First-principles data

alpha-Al2O3, zinc–gallium defect pair (Zn(Al)–Ga(Al)), charge 0, spin 1/2, about C1 symmetry, nucleus: O with 3 Al at 1.84 to 1.92 Å and 1 Zn at 2.16 Å, 2.66 Å from the atom with the most spin; DD-PBE0 on HSE06 geometries (remark: HSE06, which gave the structure, may spread the hole too far); isotropic part of the ¹⁷O hyperfine tensor -5.48 MHz; axial component of the ¹⁷O hyperfine tensor, (A∥ − A_iso)/2 -6.15 MHz; e²qQ/h for ¹⁷O 3.02 MHz; Voronoi spin population of the atom 0.033 electrons
HfO2 (Pca2_1, #29), nitrogen–aluminum defect pair (N(O)–Al(Hf)), charge +3, spin 1/2, on the O site with 3 Hf at a mean 2.10 Å, about C1 symmetry, nucleus: O with 1 N at 1.35 Å and 2 Hf at 2.21 to 2.29 Å, 1.35 Å from the atom with the most spin; DD-PBE0 on HSE06 geometries (remark: the electron may be partly the host's own); isotropic part of the ¹⁷O hyperfine tensor -11.6 MHz; axial component of the ¹⁷O hyperfine tensor, (A∥ − A_iso)/2 -22.1 MHz; e²qQ/h for ¹⁷O -13.1 MHz; Voronoi spin population of the atom 0.119 electrons